* OH-terminated α-cristobalite SiO2(101) with 4.9 OH nm⁻² as single silanols, reaction O-SiH(NMe2)2* + NH2 → O-Si(NMe2)2* + NH3 (hydrogen abstraction by a radical; following O-H* + SiH(NMe2)3 → O-SiH(NMe2)2* + HNMe2; the grafted Si is bonded to one O of the surface), computational cell spanning 1.63 nm^2: rev-vdW-DF2//r²SCAN+rVV10 (remark: not checked against measurements; depends by tenths of an eV on whether the radical is hydrogen-bonded; depends on whether the radical takes a hydrogen bond) activation energy from the adsorbed state -0.06 eV, ΔETS (vs. separated reactants) -0.45 eV, reverse energy barrier from the product state before desorption 0.95 eV, overall barrier for reaction and desorption, taken as the largest uphill energy difference from any earlier to any later state 0.55 eV
* otherwise chlorine-covered silicon (001)-(2×1) surface, reaction BH3(g) → BH2* + H* (dissociative adsorption) at the two atoms of one dimer (bare Si and bare Si), 2.36 nm² simulation cell: RPBE//r²SCAN+rVV10 (remark: r2SCAN+rVV10 missed its lab check on barriers; a higher saddle may lie on the way; the saddle covers only a later part of the step) energy barrier measured from the start of the path 0.04 eV, energy of the transition state above the separated reactants -1.66 eV, reverse activation energy 0.06 eV